Calculations on Be on Si's site next to Mg on Si's site in 4H-SiC in P63mc (4H polytype, charge -1, spin 1/2, on the hexagonal site of Si and the hexagonal site of Si, about C1 symmetry, nucleus: C with 1 Be at 1.78 Å, 2 Si at 1.86 Å and 1 Mg at 2.19 Å, 3.6 Å from the atom with the most spin) with PBEsol on HSE06 geometries (remark: may be spin-contaminated) yield an isotropic ¹³C hyperfine coupling a of -0.51 MHz, an axial ¹³C hyperfine coupling b (A∥ = a + 2b) of -0.41 MHz and a net spin on the atom (in its Voronoi cell) of 0.021 electrons.

With PBEsol on HSE06 geometries, we obtain for Zn on C's site in C in Fd-3m (charge 0, spin 1, about C2v symmetry, nucleus: C with 4 C at 1.50 to 1.56 Å, 1.5 Å from the atom with the most spin, mean of 2 alike) an isotropic ¹³C hyperfine coupling a of -3.83 MHz, an axial ¹³C hyperfine coupling b (A∥ = a + 2b) of 1.36 MHz and a net spin on the atom (in its Voronoi cell) of 0.019 electrons.